Computed values

PBEsol+D3(BJ) gives a 2D sheet of MgB2F8 (C2/m) (2-layer-thick film) an ionisation energy of 10.4 eV.
HISS predicts that a film with its surfaces parallel to the (001) planes of Y2O3 (t ≈ 13 Å, outermost Y atoms replaced with Lu) has an ionisation energy of 6.0 eV.
HSE12s gives a CsO4Br(001) slab (I4_1/amd) (film 18.5 angstroms in thickness) an ionisation energy of 9.0 eV.
r2SCAN meta-GGA predicts that the (001) surface of RbAgS3 (C2/c) (7.0 Å film) has an ionisation energy of 4.8 eV.
r2SCAN meta-GGA predicts that a RbNaZnS2(001) slab (C2/c) (film 10.6 angstroms in thickness) has an ionisation energy of 4.6 eV.
DFT-LDA predicts that a neutral vacancy on the Ca sublattice (V_Ca) in a sheet of CaPS3 (supercell size: 40 atoms) (remark: doubtful) has an ionisation energy of 6.9 eV.
r2SCAN meta-GGA predicts that an AgTlO2(11-20) slab (R-3m) (film 12.0 angstroms in thickness) has an ionisation energy of 5.3 eV.
HSE06 hybrid DFT predicts that a sheet of Sc2CF2 has an ionisation energy of 5.3 eV.
HLE17 gives an Ag3PSe4(100) slab (Pmn2_1) (film 15.7 angstroms in thickness) an ionisation energy of 6.7 eV.
r2SCAN meta-GGA gives a (110) film of Ca3SnSe4 (about 12 Å thick ({100} on the underlying cubic axes), with Zn for the outermost Ca) an ionisation energy of 5.4 eV.
HSE06+D3(BJ) gives a 2D sheet of Ga2TeS (P6_3mc) (4-layer-thick film) (remark: doubtful) an ionisation energy of 3.8 eV.
DFT (PBEsol) predicts that a neutral vacancy on the Se sublattice (V_Se) (next to 1 In and 2 Sb) in a sheet of InSbSe3 (supercell size: 20 atoms) has an ionisation energy of 4.9 eV.
HSE06 hybrid DFT gives the (110) surface of LiC2HO2 (P-1) (8.9 Å film) an ionisation energy of 7.7 eV.
DFT (PBEsol) predicts that the (100) surface of CaHfV2O8 (I-4m2) (7.0 Å film) has an ionisation energy of 7.5 eV.
r2SCAN+rVV10 gives a sheet of AlOCl (Pca21) (2 layers) an ionisation energy of 8.4 eV.
HSE06 hybrid DFT predicts that an InGa4As3Sb2(11-20) slab (R3m) (film 8.4 angstroms in thickness) has an ionisation energy of 5.1 eV.
MS-PBEl predicts that a WC-type ZrSe(11-20) slab (P-6m2) (film 21.2 angstroms in thickness) has an ionisation energy of 3.2 eV.
MS-B86bl predicts that the (010) surface of InTeS (P21/c) (10.4 Å film) has an ionisation energy of 5.4 eV.
HSE12s predicts that a BaZrN2(100) slab (P4/nmm) (film 6.2 angstroms in thickness) has an ionisation energy of 3.2 eV.
DFT (PBEsol) gives an In2Ga3AsSb4(100) slab (Imm2) (film 8.7 angstroms in thickness) an ionisation energy of 4.5 eV.
AM05 gives a neutral Mg antisite on the Se site (Mg_Se) in a sheet of CaMgP2Se6 (supercell size: 30 atoms) (remark: doubtful) an ionisation energy of 5.6 eV.
mBEEF gives a sheet of Re2SSeTe2 (P-1) (3 layers) an ionisation energy of 5.2 eV.
sX-LDA gives a neutral vacancy on the Zr sublattice (V_Zr) in a sheet of HfZrS4 (supercell size: 24 atoms) an ionisation energy of 7.0 eV.
r2SCAN meta-GGA predicts that the (110) surface of Ba2Sn3O8 (C2/m) (11.4 Å film) has an ionisation energy of 5.1 eV.